First-principles data

formula  space group  system  method  remark  result
vitreous La<sub>2</sub>O<sub>3</sub>  -  reaction La-O + H2 → La-H + H-O of one molecule with one La-O bond, attack on La bonded to 7 O, cleaving one typical 2.41 Å bond to O that links 3 La, at 104° and 122° to that bond  rev-vdW-DF2 on r²SCAN+rVV10 geometries  not checked against measurements; a learned potential made the glass; other bonds change too; the search is unsure in glasses with a metal; includes a lasting rearrangement of the glass  ΔE(free molecule + empty glass → pre-reaction complex) 0.56 eV
gas-phase dissociation Mo(CO)5(PMe3)⁻ (in loosely held pieces) → Mo(CO)4(PMe3)⁻ + CO  -  -  ωB97M-V//ωB97X-D3(BJ)  not checked against measurements  D(0 K) 0.46 eV
amorphous InGaO_x (In/Ga = 1/1)  -  O atom (bonded to 3 Ga; 3.78 Å from the defect) at an O vacancy holding two H (charge +2; as one H on metal and a hydroxyl; the missing O was bonded to 3 In and 1 Ga; nearest metals In at 2.0 Å, In at 2.2 Å, Ga at 2.4 Å, In at 2.8 Å and In at 3.8 Å)  LAK on r²SCAN geometries  such values missed their lab check; a learned potential made the glass  ¹⁷O quadrupole coupling constant (C_Q) 4.93 MHz
bixbyite-phase In<sub>2</sub>O<sub>3</sub>(111) after hydroxylation, with 3.4 μ-OH per nm²  -  etch step *In + *OH + HBr(g) → *In-Br + H2O(g) (HBr turning OH into H2O), 1.78 nm² surface cell  RPBE//r²SCAN+rVV10  not checked against measurements  reaction energy from separated reactants to separated products -0.50 eV; ΔE<sub>rxn</sub> (separated reactants → separated products, best site found) -1.04 eV; final-state energy relative to the separated reactants (products still adsorbed) -1.05 eV
elementary step N<sub>2</sub>H<sub>4</sub>* → NH<sub>2</sub>NH* + H* on O-covered Ru(10-15) with 8.9 preadsorbed O atoms per nm²  -  surface cell area 1.35 nm²  optB88-vdW//rev-vdW-DF2  the same calculation in rev-vdW-DF2 missed its lab check on clean surfaces' barriers; the layer rearranges into a higher form than its reference, and a lower one may exist; the search may have missed a lower arrangement of the layer  energy barrier for the surface reaction from the adsorbed initial state 1.43 eV; reverse reaction barrier with respect to separately adsorbed products 0.74 eV; ΔΔE_TS (covered − clean, each vs. gas phase) 0.48 eV
interstitial Li near the interface of SiO2 on Si3N4  -  3.2 Å into the amorphous SiO2 from interface 2, bonded to 3 O at charge +1  HISS  one site in one model; shallow levels aren't counted  charge state stable throughout the band gap of amorphous Si<sub>3</sub>N<sub>4</sub> 1 e
bare AlN(10-10)  -  Ru atom (bonded to 9 C, and to Al of the surface) of intact adsorbed Ru(EtCp)2, coverage 0.59 per nm²  HSE06 ΔSCF on r²SCAN+rVV10 geometries  its lab check passed, but had no case like this; partly dissociated, with a bond stretched by over 18%; its calibration, in a metal, may not carry over; less sure for a transition metal in a compound  E<sub>B</sub>(Ru 3d5/2) (adsorbate-free surface E<sub>vac</sub> = 0, calibrated to one experimental line) 284.95 eV
BN  F-43m, cubic  Mg substitutional on B (Mg<sub>B</sub>), charge 0, spin 1/2, about C3v symmetry, nucleus: N with 3 B at 1.50 to 1.51 Å and 1 Mg at 1.82 Å, 3.02 Å from the atom with the most spin, mean of 3 alike  HSE06  -  ¹⁴N A-tensor eigenvalue of smallest magnitude -1.07 MHz; ¹⁴N A-tensor eigenvalue of intermediate magnitude -1.09 MHz; largest-magnitude principal value of the ¹⁴N hyperfine tensor 4.88 MHz; core-polarization correction to the ¹⁴N Fermi-contact hyperfine coupling -1.87 MHz
monoclinic HfO<sub>2</sub>  -  Zr-Ta pair (Zr<sub>Hf</sub>–Ta<sub>Hf</sub>), charge -1, spin 1, about C1 symmetry, nucleus: O with 1 Zr at 2.15 Å, 2 Hf at 2.15 to 2.23 Å and 1 Ta at 2.20 Å, 2.2 Å from the atom with the most spin  HSE06  -  p-projected spin magnetization within the atom's PAW sphere 0.013 electrons
GaN  -  vacancy-Sn pair (V<sub>N</sub>–Sn<sub>Ga</sub>), charge +1, spin 1/2, about C1 symmetry, nucleus: Ga with 4 N at 1.94 to 1.96 Å, 5.18 Å from the atom with the most spin  PBEsol on HSE06 geometries  the isotropic part lacks core polarization  ⁶⁹Ga isotropic hyperfine coupling 57.9 MHz; b(⁶⁹Ga) (axial hf term, A∥ = a + 2b) 3.44 MHz
shorted capacitor of wurtzite Al0.67Sc0.33N (0001) on Pt(111) and under Hf-ended HfN(111)  -  8 cation planes thick, ordered alloy with zigzag chains of the rarer cation, fcc Pt and rock-salt HfN strained to fit the film, abrupt single-domain model, polarized away from the top interface  HSE06 band edges on the r²SCAN+rVV10 line-up  this method missed its lab check  φ<sub>Bn</sub> at the interface where P points from the electrode into the film 1.24 eV; n-type Schottky barrier with polarisation pointing towards the interface 2.59 eV; φ<sub>Bp</sub> at the interface where P points from the electrode into the film 3.08 eV; Φ<sub>p</sub> (P pointing toward the interface) 1.72 eV
beta-SiC  -  Au substitutional on Si (Au<sub>Si</sub>), 3C polytype, charge +2, spin 1/2, about C3v symmetry, nucleus: C with 4 Si at 1.88 to 1.89 Å, 6.38 Å from the atom with the most spin, mean of 3 alike  HSE06  -  smallest-magnitude principal value of the ¹³C hyperfine tensor 5.17 MHz; A(¹³C) principal value (second largest in magnitude) 5.31 MHz; largest-magnitude principal value of the ¹³C hyperfine tensor 11.1 MHz; core contribution to A<sub>iso</sub>(¹³C) -1.99 MHz
regular bond between Al and O near the interface of amorphous Al<sub>2</sub>O<sub>3</sub> on (001) SnO  -  0.4 Å into the amorphous Al2O3 from interface 1, total charge 0, reaction: Al-O + H2 → Al-H + H-O  r²SCAN+rVV10  one path at one site in one model; an end point may not be fully relaxed; may include a change elsewhere in the stack; the products have a lower arrangement; only H's modes are counted, with one too many at the saddle; not checked against measurements  change in forward barrier height due to zero-point energy, for hydrogen -0.048 eV; ΔZPE of the forward barrier for D -0.034 eV; zero-point energy correction to the reverse barrier for hydrogen -0.095 eV; ZPE(transition state) − ZPE(final state) for deuterium -0.067 eV; ZPE correction to the reaction energy (H) 0.047 eV; zero-point energy contribution to ΔE of reaction, with deuterium 0.033 eV
Gd:HfO<sub>2</sub> in the antipolar Pbca phase, 6.25 cation% Gd, with compensating V_O on 1.56% of O sites  -  Hf<sub>30</sub>Gd<sub>2</sub>O<sub>63</sub> SQS supercell, one configuration, matched to the polar phase's (111) plane at -1% biaxial strain, own lowest-energy orientation  LDA  not checked against measurements  total energy difference with respect to the Pca2_1 ferroelectric film -11.3 meV per formula unit
amorphous Ga-Zn oxide (Ga:Zn = 2:1)  -  O atom (bonded to 2 Ga and 2 Zn; 3.85 Å from the defect) at an O vacancy holding two H (charge +2; as one H on metal and a hydroxyl; the missing O was bonded to 2 Ga and 1 Zn; nearest metals Ga at 1.7 Å, Zn at 2.0 Å, Ga at 2.5 Å, Zn at 2.9 Å and Ga at 3.1 Å)  r²SCAN  not checked against measurements; a learned potential made the glass; includes a lasting rearrangement of the glass; without the cell's charged background, about 0.2 eV higher per unit of positive charge; with the core hole its sign may differ  initial-state O 1s binding energy relative to the average for oxygen in the defect-free film -0.67 eV; initial-state O 1s core-level shift (CLS) from the same atom's binding energy in the pristine structure -0.29 eV
TiN  Fm-3m  cleavage through a sheet of O on N sites in the (100) plane, 2.79 O per nm² or 1 per 4 primitive cells of the plane, neutral cell, cut between atomic planes 2.12 Å apart, with Ti and N outermost on both sides  RPBE on rescaled r²SCAN geometries  not checked against measurements  change in relaxed work of separation per O atom (bulk-to-surface segregation energy, negative if embrittling) -0.32 eV; relative change in relaxed work of separation with respect to the pure crystal -6.9 %; relaxed work of separation W<sub>sep</sub> (both surfaces combined) 1.902 J/m^2
a free-standing (010) film of 6 cation layers cut from polar orthorhombic (Pca21) Hf0.5Zr0.5O2  -  polar axis c, Hf and Zr in alternate planes, with 2 HF taken up on each face per 27 Å² cell  HSE06 on r²SCAN+rVV10 geometries  not checked against measurements; the bare film is only metastable; sensitive to the arrangement of H  IP − IP_bare (each from the bulk valence band edge and averaged over both faces) 0.31 eV
pre-reaction complex of the gas-phase ligand exchange RuF₅ + Al(C₂H₅)₃ → Ru(C₂H₅)F₄ + Al(C₂H₅)₂F  -  quartet spin state  PW6B95-D3(BJ)//ωB97X-D3(BJ)  not checked against measurements  298 K enthalpy referenced to the isolated reactants -277.2 kJ mol⁻¹
α-cristobalite SiO<sub>2</sub>(101) with a single-silanol density of 4.9 nm⁻²  -  band of the Si-O stretch of OH bonded to Si (the lower in wavenumber of 2 such; one mode per cell) at the reacting site after the step O-H* + Mo(NtBu)2(NMe2)2 → O-Mo(NtBu)2(NMe2)* + HNMe2, cell area 1.6 nm²  PBEsol  the product may have lower forms  avg. bond length (stretching bonds) 1.643 Å
substitutional N on the Ge site near the Ge(001) surface covered with GeO<sub>2</sub>  -  d<sub>int</sub> = 4.0 Å (in Ge, from interface #1)  r²SCAN  one site in one model; one charge is only metastable; the same calculation in HSE06 missed its lab check  defect level (0/-1) above E<sub>V</sub> of germanium -0.14 eV
α-Al<sub>2</sub>O<sub>3</sub>  -  Te substitutional on O (Te<sub>O</sub>), total magnetization (μB): 1 for q = +1, 0 for q = 0  HSE06  -  ΔQ (+1/0) 2.64 amu^½ Å; max. atomic displacement, +1/0 0.20 Å
amorphous multicomponent oxide with In, Ga and Zn cations in a mole ratio of 1:3:6  -  O atom (bonded to 1 Ga and 2 Zn; 2.47 Å from the defect) at interstitial H (charge -1; as H on metal; nearest metals In at 1.8 Å, Zn at 1.9 Å, Zn at 2.5 Å, Zn at 3.0 Å and Zn at 3.0 Å)  HSE06 on r²SCAN geometries  such values missed their lab check; a learned potential made the glass; usually not the lowest form at this charge  ¹⁷O quadrupole coupling constant (C_Q) 5.64 MHz
NiSi  Pnma, orthorhombic  off-center C_Ni paired with off-center O_Ni, MnP-type structure, 96-site supercell  r²SCAN  not checked against measurements; may include binding to the vacancies beside the guests; the two sharing one site, which wasn't tried, may be lower; the interaction reaches far, so further shells and periodic images may matter; only an order of magnitude, with no vibrational entropy  equilibrium log₁₀[c<sub>pair</sub>/(c<sub>1</sub> c<sub>2</sub>)] in dilute solution at 100 °C (c<sub>1</sub> and c<sub>2</sub> for unpaired atoms, all concentrations per host atom) 20.7; equilibrium log₁₀[c<sub>pair</sub>/(c<sub>1</sub> c<sub>2</sub>)] in dilute solution at 400 °C (c<sub>1</sub> and c<sub>2</sub> for unpaired atoms, all concentrations per host atom) 11.6
Si–Ge bond cleavage in Si(GeH<sub>3</sub>)<sub>2</sub>(OH)-GeH<sub>3</sub> (a cluster model of SiGe) by HF together with H<sub>3</sub>O⁺ in aqueous solution  -  associative reaction path, 1 M etchant as a preformed complex, 3 added explicit waters  ωB97M-V/C-PCM//B3LYP-D4  this method missed its lab check; in ωB97M-V/SMD it lies below a neighboring minimum, so is no barrier from that side  Gibbs energy ΔG of transition state 3 (involving 2 hydrogen transfers) at 25 °C referenced to the reactants at infinite separation 96.9 kJ mol⁻¹
amorphous In-Zn oxide (In:Zn = 2:1)  -  O atom (bonded to 3 In; 2.87 Å from the defect) at an O vacancy (charge +2; the missing O was bonded to 4 In; nearest metals In at 2.4 Å, In at 2.5 Å, In at 2.5 Å, In at 2.7 Å and Zn at 3.5 Å)  LAK on r²SCAN geometries  such values missed their lab check; a learned potential made the glass  ¹⁷O quadrupole coupling constant (C_Q) 4.94 MHz
the reaction AlH(CH3)2Cl* + NiCl* → Al(CH3)2Cl* + NiHCl* on Al-terminated Ni2Al3(10-11)  -  -  r²SCAN+rVV10//rev-vdW-DF2  this method puts whole depositions too far uphill  reaction energy at infinite separation of the adsorbed species -0.09 eV
Pd<sub>3</sub>Be  Cmcm, orthorhombic  -  PBEsol  not checked against measurements  specific Sharvin conductance, (111) plane 0.721 ×10¹⁵ S/m²; average Sharvin conductance per unit area over all plane orientations 0.633 ×10¹⁵ S/m²
zero-bias junction of FE ZrO<sub>2</sub>(001) (Pca2_1) with Zr-terminated ZrN(111) on both sides  -  thickness: 8 cation planes, electrodes: ZrN (B1) strained to the film, model: abrupt single-domain, P reference: cubic fluorite  PBEsol with a finer k-mesh on r²SCAN+rVV10 geometries  the same calculation in HSE06 missed its lab check; the electrode is strained by up to 6.2%; a band edge is near the Fermi level in r2SCAN+rVV10, so carriers may spill into the film; electrons in the film probably pin an interface's barrier  φ<sub>Bn</sub> at the interface where P points from the electrode into the film 0.65 eV; n-type Schottky barrier with polarisation pointing towards the interface 0.15 eV
amorphous multicomponent oxide with In, Ga and Zn cations in a mole ratio of 5:1:6  -  O atom (of a hydroxyl; neighbours Zn at 1.98 Å (which has 4 O), Zn at 2.00 Å (4 O), In at 2.20 Å (5 O); H at 1.007 Å; 1.01 Å from the defect) at interstitial H (charge +1; as a hydroxyl; nearest metals Zn at 2.4 Å, Zn at 2.4 Å, In at 2.6 Å, Ga at 2.7 Å and In at 2.9 Å)  r²SCAN with half a core hole  such values missed their lab check; a learned potential made the glass  defect-induced shift of the same atom's O K-edge onset 2.29 eV; centre-of-gravity shift of the O K-edge absorption spectrum with respect to the same atom in the defect-free cell 1.47 eV
Rh  Fm-3m, cubic  randomly distributed Sn_Rh substitutional defects, N<sub>defects</sub>/N<sub>sites</sub> = 2.9/100  PBEsol  -  shortest Sn–Sn distance 2.93 Å; shortest Sn–Rh distance 2.63 Å; shortest Rh–Rh distance 2.61 Å
InAs  F-43m, cubic  under (111)[-1-12] shear, all other stress components relaxed  RPBE  -  τ<sub>true</sub> at shear strain γ = 1.4% 0.28 GPa; τ<sub>true</sub> at shear strain γ = 3.5% 0.72 GPa; τ<sub>true</sub> at shear strain γ = 7% 1.50 GPa; τ<sub>true</sub> at shear strain γ = 10.5% 2.32 GPa; τ<sub>true</sub> at shear strain γ = 14% 3.14 GPa; τ<sub>true</sub> at shear strain γ = 17.5% 3.92 GPa
bare Cu(111)  -  band of the bend of CH bonded to two C and Cu (mixed with the bend of CH bonded to two C and Ru; the 6th highest in wavenumber of 8 such; one mode per cell) at the reacting site after the step RuCp2 → Ru(C5H5)* + C5H5*, 0.9 nm² cell  r²SCAN+rVV10  not checked against measurements; the product may have lower forms  IR band intensity per simulation cell (electric field along the surface normal) 0.0 km/mol